crystal; symmetry; system; functional; remark; result
L21 CuNi2Sn; -; -; LDA (VWN); -; "DOS within ~0.2 eV of EF 0.528 states/eV per atom; average vF 6.368 10⁵ m/s"
PtNi3GeSi3; Pm; +1% (010) biaxial strain; GGA-PBEsol; -; DOS within ~0.2 eV of EF 0.322 states/eV per atom
InGa3N3Sb; P3m1; +2% (0001) biaxial strain; LDA; -; DOS within ~0.2 eV of EF 0.163 states/eV per atom
NaCu2; Fd-3m; -; LDA; -; "DOS within ~0.2 eV of EF 0.263 states/eV per atom; polycrystalline shear modulus in the Voigt-Reuss-Hill approximation 44.85 GPa; aggregate Young's modulus Y (VRH) 114.2 GPa; elastic stiffness c11 135.4 GPa; elastic stiffness c12 58.49 GPa; elastic stiffness c44 49.71 GPa"
Ca2RuNbO6; I4/m; -; SCAN; -; "DOS within ~0.2 eV of EF 0.247 states/eV per atom; near-EF spin polarization -99.58 %; maximum atom-resolved spin moment 0.798 μB"
TaWCo6; P4/mmm; on the lattice of TaWRu6; LDA; -; "DOS within ~0.2 eV of EF 1.072 states/eV per atom; near-EF spin polarization -48.89 %; maximum atom-resolved spin moment 0.609 μB"
Ga3Te; Fm-3m; -; GGA-PBEsol; -; DOS within ~0.2 eV of EF 0.541 states/eV per atom
β-tin-type InSb; I-4m2; +1.6% (001) biaxial strain; GGA-PBE; -; "DOS within ~0.2 eV of EF 0.421 states/eV per atom; average vF 11.82 10⁵ m/s"
Cd2SeTe; P-6m2; external pressure of 6 GPa; GGA-PBE; -; "DOS within ~0.2 eV of EF 0.152 states/eV per atom; average vF 4.210 10⁵ m/s"
AuCuSn8; C222; uniaxial strain ∥ [100]: +2%, transverse dimensions constant; r²SCAN; doubtful; DOS within ~0.2 eV of EF 0.436 states/eV per atom
LiFeO2; P63mc; +1.5% (0001) biaxial strain; GGA-PBE; "not the ground state; doubtful"; DOS within ~0.2 eV of EF 0.525 states/eV per atom
B2 PdCu; Pm-3m; -; LDA; doubtful; DOS within ~0.2 eV of EF 0.652 states/eV per atom
InAlNSb; Pm; +1.6% biaxial strain in the (001) plane, other dimensions held; PBE+D3(BJ); -; "DOS within ~0.2 eV of EF 0.298 states/eV per atom; total energy per atom referenced to zero strain 5.625 meV atom⁻¹; direction-averaged in-plane stress σip (positive for tension) 2.845 GPa"
HfTiNbN3; Imm2; -; WC; -; DOS within ~0.2 eV of EF 0.356 states/eV per atom
TaNbMo2P4; Amm2; +3% biaxial strain in the (001) plane; GGA-PBEsol; -; DOS within ~0.2 eV of EF 0.501 states/eV per atom
Cu; -; uniaxial strain ∥ [111]: +1.6%; revTPSS; -; "DOS within ~0.2 eV of EF 0.295 states/eV per atom; average vF 11.01 10⁵ m/s; total energy per atom referenced to zero strain 1.663 meV atom⁻¹; σ (uniaxial, tension positive) 3.519 GPa"
FeB-type HfSi; -; -; GGA-PBEsol; -; DOS within ~0.2 eV of EF 0.227 states/eV per atom
MnFeNi6; P4/mmm; +1% biaxial strain in (001), no Poisson relaxation; SCAN; -; "DOS within ~0.2 eV of EF 0.435 states/eV per atom; near-EF spin polarization -32.90 %; maximum atom-resolved spin moment 3.651 μB"
MoSiC2; P-4m2; -; WC; -; "DOS within ~0.2 eV of EF 0.691 states/eV per atom; average vF 3.820 10⁵ m/s"
NbWSe4; -; two-dimensional structure; GFN1-xTB (tight binding); -; DOS within ~0.2 eV of EF 0.689 states/eV per atom
ScTaCd2As2; F222; -; GGA-PBEsol; -; DOS within ~0.2 eV of EF 0.762 states/eV per atom
TaPtS2Se2; P-3m1; -0.5% biaxial strain in the (0001) plane; PBE+D3(BJ); -; "DOS within ~0.2 eV of EF 0.336 states/eV per atom; total energy per atom referenced to zero strain 0.628 meV atom⁻¹; direction-averaged in-plane stress σip (positive for tension) -0.977 GPa"
TaNbCN; P3m1; uniaxial strain ∥ [1-100]: -0.5%; GGA-PBEsol; -; "DOS within ~0.2 eV of EF 0.504 states/eV per atom; average vF 3.751 10⁵ m/s"
Ni2Au2In3Sn3; P3m1; -0.8% (10-10) biaxial strain; GGA-PBE; -; DOS within ~0.2 eV of EF 0.325 states/eV per atom